{"compound": "PtTe2", "space_group": "P-3m1", "system": "Ca substituting for Pt, 1 in 18", "method": "GGA-PBEsol", "remark": "doubtful: it relaxed to a cell whose proportions differ from the given one's by over 8%", "density of states N(E) averaged over approximately E_F ± 0.4 eV [states/eV per atom]": 0.369}
{"compound": "wurtzite ZnTe", "space_group": "P63mc", "system": "Fe substituting for Zn, 1 in 18", "method": "r²SCAN", "total magnetic moment per cell [μB]": 4, "largest on-site spin moment [μB]": 3.427}
{"compound": "B2 cobalt aluminide", "space_group": "Pm-3m, #221", "system": "copper-on-cobalt substitution, substituted fraction x = 1/16", "method": "MS-B86bl", "density of states N(E) averaged over approximately E_F ± 0.4 eV [states/eV per atom]": 0.471}
{"compound": "SmOF", "space_group": "R-3m", "system": "(0001) surface, 12.8 Å film", "method": "r2SCAN+SOC", "density of states N(E) averaged over approximately E_F ± 0.2 eV [states/eV per atom]": 0.895, "largest on-site spin moment [μB]": 4.816, "maximum magnitude of the site-projected orbital moment [μB]": 0.705}
{"compound": "Pd3Au4Fe2", "space_group": "C2/m, #12", "method": "HSE03", "density of states N(E) averaged over approximately E_F ± 0.4 eV [states/eV per atom]": 0.331, "spin polarisation near the Fermi level [%]": -20.18, "largest on-site spin moment [μB]": 3.645}
{"compound": "Ga3NiPt4Y2", "space_group": "C222, #21", "system": "aluminum-on-gallium substitution (8-fold site), substituted fraction x = 1/9", "method": "GGA-PBEsol", "energy of substitution [eV]": -0.37}
{"compound": "Ni2MgO4", "space_group": "C2/m, #12", "system": "zinc-on-nickel substitution (site 1 of 3), substituted fraction x = 1/8", "method": "PBEsol+DMFT", "highest long-lived on-site d-electron moment in the paramagnetic (PM) phase [μB]": 1.468, "max. d-shell μ_inst [μB]": 1.655}
{"compound": "V3B2", "space_group": "Cmcm, #63", "method": "r²SCAN", "density of states N(E) averaged over approximately E_F ± 0.4 eV [states/eV per atom]": 0.566}
{"compound": "CuPd2(101) surface", "space_group": "I4/mmm, #139", "system": "13.2 Å thick film", "method": "HSE06", "vacuum work function [eV]": 4.83}
{"compound": "AlRh3", "space_group": "I4/mmm, #139", "system": "germanium-on-aluminum substitution, substituted fraction x = 1/8", "method": "GGA-PBEsol", "energy of substitution [eV]": 0.84}
{"compound": "In8AlAs9", "space_group": "R3m, #160", "system": "well-separated dopants", "method": "r²SCAN", "defect–defect interaction energy (negative if attractive) [eV]": -0.054}
{"compound": "Pd4Au", "space_group": "Immm", "system": "(001) surface, 6.9 Å film", "method": "GGA-PBEsol", "surface energy σ [J/m2]": 2.03}
{"compound": "In2PdRh", "space_group": "P4/mmm, #123", "system": "tin-on-indium substitution, substituted fraction x = 1/16", "method": "rMS-RPBEl", "remark": "doubtful: it includes the strain energy of another functional's geometry", "energy of substitution [eV]": 0.18}
{"compound": "RbKAuSb", "space_group": "P21/m", "system": "neutral Rb vacancy, 32-atom cell", "method": "r²SCAN", "total magnetic moment per cell [μB]": 1}
{"compound": "KRhSe2", "space_group": "P-3m1", "system": "(10-10) surface, 13.2 Å film", "method": "GGA-PBEsol", "conduction band minimum below the vacuum level [eV]": 3.40}
{"compound": "Ba2Au4ZnGa3", "space_group": "C222", "system": "Pb substituting for Ga (4-fold site), 1 in 9", "method": "optPBE-vdW", "density of states N(E) averaged over approximately E_F ± 0.4 eV [states/eV per atom]": 0.510}